ordered Hf0.5Zr0.5O2 (space group Pc, no. 7), La_Zr–N_O complex, polar orthorhombic phase, alternating Hf/Zr (001) layers, charge state +1, S = 1/2, O site coordinated by 2 Hf and 2 Zr (average distance 2.19 Å), approximately C1 symmetry | r2SCAN on HSE06 geometries | net spin on all the Hf atoms: 0.00 electrons | net spin on all the La atoms: 0.00 electrons | net spin on all the N atoms: 0.65 electrons | net spin on all the O atoms: 0.35 electrons | net spin on all the Zr atoms: 0.00 electrons
HfO2 (space group Pca21), Mg on Hf's site next to a vacancy of O, charge -1, spin 1/2, on the O site with 3 Hf at a mean 2.10 Å, about C1 symmetry | r2SCAN on HSE06 geometries (remark: the electron may be partly the host's own) | net spin on all the Hf atoms: 0.51 electrons | net spin on all the Mg atoms: 0.12 electrons | net spin on all the O atoms: 0.37 electrons
α-quartz SiO2, Hf_Si–P_Si complex, 0 charge state, S = 1/2, symmetry close to C1 | DD-PBE0 on HSE06 geometries (remark: this charge is never the stable one) | net spin on all the Hf atoms: 0.00 electrons | net spin on all the O atoms: 0.41 electrons | net spin on all the P atoms: 0.56 electrons | net spin on all the Si atoms: 0.02 electrons
HfSiO4 (space group I41/amd), P on Si's site next to Ti on Hf's site, charge -2, spin 1/2, about C1 symmetry | PBEsol on HSE06 geometries | net spin on all the Hf atoms: 0.02 electrons | net spin on all the O atoms: 0.08 electrons | net spin on all the P atoms: 0.00 electrons | net spin on all the Si atoms: 0.00 electrons | net spin on all the Ti atoms: 0.90 electrons